{"compound": "scandium gallium oxide Sc3Ga5O12", "space_group": "No. 230", "method": "G0W0 with spin-orbit coupling", "calculated VBM–CBM gap [eV]": 6.3}